We ran DFT (r2SCAN) on VMnFe4Si2 (R-3m, #166) and found that its shear modulus is 140 GPa, its Young's modulus is 351 GPa, its Poisson ratio is 0.26, its density is 7.40 g/cm³, its hydrostatic bulk modulus is 243 GPa and its universal anisotropy index is 0.32.

When Y2Pt9Bi (P4/mmm, #123) is calculated with DFT (r2SCAN), the shear modulus is 59.0 GPa, the Young's modulus is 160 GPa, the Poisson ratio is 0.36, the density is 17.1 g/cm³, the hydrostatic bulk modulus is 186 GPa and the universal anisotropy index is 0.33.